First-principles data

| crystal | symmetry | system | functional | remark | lattice thermal conductivity at 300 K for a defect concentration of 1 × 10¹⁷ cm⁻³ [W/(m·K)] | phononic thermal conductivity at 300 K with 1 × 10¹⁸ defects per cubic centimeter [W/(m·K)] | κph (T = 300 K, n_def = 1 × 10¹⁹ cm⁻³) [W/(m·K)] | lattice thermal conductivity (LTC) with 1 × 10^20 defects/cm^3 at T = 300 K [W/(m·K)] |
|---|---|---|---|---|---|---|---|---|
| 4H-SiC | P63mc | Br on C's site, 4H polytype, hexagonal (h) C site, charge +3, no free-carrier scattering, averaged over directions | r2SCAN + T-matrix and Boltzmann transport | this method missed its lab check on dopants that give free carriers; the defect's scattering is probably a little low | 426 | 403 | 314 | 166 |